Calculated properties

At the M05-2X level, MgHgSi2P4 (I-4) shows a calculated smallest direct gap of 4.073 eV.
According to mBEEF, Na2InAsIBr5 (P1) has a calculated smallest direct gap of 1.586 eV.